Calculated properties

r²SCAN predicts that La5Au4Ga [#123] has a modulus of rigidity (G) of 20.9 GPa, a Young modulus of 56.8 GPa, a transverse contraction ratio of 0.36, a mass density of 9.60 g/cm3, a K of 67.9 GPa and an elastic anisotropy (universal index) of 0.06.
r2SCAN+rVV10 gives Rb2Yb2SbP [#99] an occupied Sb 5s band center relative to the valence band maximum of -9.29 eV, a Sb 5p orbital occupancy per atom of 4.1, an occupied Sb 5p band center relative to the valence band maximum of -2.36 eV, a P 3p orbital occupancy per atom of 4.1 and an occupied P 3p band center relative to the valence band maximum of -2.63 eV.
r²SCAN gives TlSc(SO4)2 [P-3m1] an average atomic basin volume of thallium from Bader analysis of 30.5 Å^3, an average atomic basin volume of scandium from Bader analysis of 8.3 Å^3, an average atomic basin volume of sulfur from Bader analysis of 3.5 Å^3 and an average atomic basin volume of oxygen from Bader analysis of 16.6 Å^3.
r2SCAN+rVV10 gives Sr2Ag2BiAs [#187] a nearest-neighbour bond length d(Ag–As) of 2.72 Å, a nearest-neighbour bond length d(Ag–Bi) of 2.72 Å and a nearest-neighbour bond length d(Sr–Ag) of 3.38 Å.
r²SCAN gives Pd6Au2Zn [#12] a first-neighbor distance r(Pd–Pd) of 2.69 Å, a nearest-neighbour bond length d(Pd–Zn) of 2.69 Å and a nearest-neighbour bond length d(Pd–Au) of 2.79 Å.
r²SCAN gives AgCu2SbSe4 [I-42m] a Fermi-level DOS projected onto Ag 4d orbitals (per eV per Ag atom) of 0.016, a Fermi-level DOS projected onto Cu 3d orbitals (per eV per Cu atom) of 0.054, a Fermi-level DOS projected onto Sb 5s orbitals (per eV per Sb atom) of 0.021, a Fermi-level DOS projected onto Sb 5p orbitals (per eV per Sb atom) of 0.003 and a Fermi-level DOS projected onto Se 4p orbitals (per eV per Se atom) of 0.056.
r²SCAN predicts that MgPd2F8 [C2/m] has a single-crystal elastic constant C46 of 3.0 GPa.
HSE gives Rb3TbSb2Te6 [#12] (remark: 4f levels left out) a calculated electronic band gap of 1.88 eV.